Compound	Space group	System	Theory	Remark	Result
rhombohedral BaO3Ti	R3m	Ti 2p XPS peak, reference: titanium, in space group 194	DFT (r2SCAN)	-	BE relative to the VBM 455.27 eV; BE shift 1.47 eV; initial-state contribution to the binding energy shift -0.32 eV; final-state contribution to the core-level shift 1.79 eV
ErISe	Pmmn	CB electrons	r²SCAN with spin–orbit coupling	-	thermopower S with 1e+18 carriers/cm³ at 300 K -555 uV/K; thermopower S with 1e+19 carriers/cm³ at 300 K -363 uV/K; thermopower S with 1e+20 carriers/cm³ at 300 K -203 uV/K; thermopower S with 1e+21 carriers/cm³ at 300 K -87 uV/K
GdLiO12P4	C2/c	-	DFT (r2SCAN)	-	Li phonon band center 397 cm-1; Gd phonon band center 129 cm-1; P phonon band center 644 cm-1; O phonon band center 533 cm-1
KAlP4O12	C2/m	holes	r²SCAN with spin–orbit coupling	The holes are so heavy that they may hop rather than move in bands, which the calculation assumes	maximum S²σ/τ at 300 K 2.9 ×10¹⁰ W/(m K² s); maximum S²σ/τ at 600 K 3.7 ×10¹⁰ W/(m K² s); maximum S²σ/τ at 900 K 3.9 ×10¹⁰ W/(m K² s)
sulvanite-type Cu3NbS4	-	CB electrons	r²SCAN with spin–orbit coupling	-	thermopower S with 1e+18 carriers/cm³ at 300 K -621 uV/K; thermopower S with 1e+19 carriers/cm³ at 300 K -423 uV/K; thermopower S with 1e+20 carriers/cm³ at 300 K -230 uV/K; thermopower S with 1e+21 carriers/cm³ at 300 K -79 uV/K
F7KTi2	P2/m	-	r²SCAN+U	-	minimum Ti–F interatomic distance 1.99 Å; minimum K–F interatomic distance 2.76 Å
MnO4Ta	P-1	-	r²SCAN+U and HSE06	-	highest infrared-active longitudinal optical mode frequency 866 cm-1
Ti2Pt2InSb	I-42d	at 600 K	DFT (r2SCAN)	-	50% thermal conductivity accumulation frequency at 100 nm grain size 62 cm-1; 90% thermal conductivity accumulation frequency at 100 nm grain size 139 cm-1
Na3GaF6	P21/c	-	hybrid DFT (HSE06)	-	optical dielectric constant 1.88; index of refraction (n) 1.37; optical birefringence 0.002; sub-gap reflectivity R 0.025; electronic polarisability 6.54 Å³ per formula unit
Sr3Cr2TiO9	C2	-	r²SCAN+U	-	maximum phonon frequency 820 cm-1; average phonon frequency ⟨ω⟩ 334 cm-1; Debye temperature θD from the average phonon frequency 640 K; maximum phonon gap 28 cm-1; zero-point energy (ZPE) 62.0 meV per atom; constant-volume specific heat capacity at 298 K 0.529 kJ/(kg K)
F5GeSb	P1	-	r²SCAN+rVV10	-	maximum phonon frequency 613 cm-1; frequency of the uppermost LO branch as q → 0 613 cm-1; average phonon frequency ⟨ω⟩ 230 cm-1; Debye temperature θD from the average phonon frequency 441 K; maximum phonon gap 6 cm-1; zero-point energy (ZPE) 42.8 meV per atom
F5Li2Mn	C2/c	-	r²SCAN+U	-	mean Li on-site force constant 54 N/m; mean Mn on-site force constant 431 N/m; mean F on-site force constant 121 N/m
alpha-AlH4K	-	-	DFT (r2SCAN)	-	highest infrared-active longitudinal optical mode frequency 1849 cm-1
Bi2O2Se	C2/c	-	r²SCAN with spin–orbit coupling	The undoped crystal's own electrons and holes change the coefficient by 10 μV/K or more up to 10¹⁸ per cm³ at 900 K, and the second set's often at heavier doping and lower temperature too. Those values hang on the gap, and on giving electrons and holes the same relaxation time. r2SCAN usually makes a gap too narrow. HSE06 gives these bands a gap of 1.41 eV	intrinsic σ/τ at 600 K 0.00028 ×10¹⁸ per Ω m s; intrinsic σ/τ at 900 K 0.018 ×10¹⁸ per Ω m s
Ag6SeTe2	C2/m	-	HSE06 with spin–orbit coupling	-	intrinsic thermopower along the most conductive direction at 300 K -45 uV/K; intrinsic thermopower along the most conductive direction at 600 K -56 uV/K; intrinsic thermopower along the most conductive direction at 900 K -35 uV/K; thermopower S at 300 K (undoped, direction of second-highest electrical conductivity) -153 uV/K; thermopower S at 600 K (undoped, direction of second-highest electrical conductivity) -108 uV/K; thermopower S at 900 K (undoped, direction of second-highest electrical conductivity) -76 uV/K
N4SiSnZn2	I-4	-	DFT (r2SCAN)	signs depend on the cell's orientation	electrooptic constant r51 0.72 pm/V; electrooptic constant r13 0.60 pm/V; electrooptic constant r41 0.12 pm/V; electrooptic constant r63 0.06 pm/V